DFT results

crystal & symmetry & system & method & mean outward displacement of first-shell atoms from the defect site [Å] & largest host-atom relaxation distance [Å] \\
\hline
Ca2Pd3Zn & R-3m & neutral Pd-on-Zn antisite, 24-atom cell & r2SCAN & 0.075 & 0.099 \\